First-principles data

Pb1 Se6 Sn2 Sr1 in Imm2, No. 44 / PET-MAD-S 1.6 (machine-learned potential) / enthalpy of formation -0.70 eV per atom
zinc aluminate spinel in Fd3̄m, No. 227 / r2SCAN / enthalpy of formation -2.95 eV per atom [experiment: formation enthalpy = -2071 kJ/mol, or -3.0668 eV/atom (298 K)]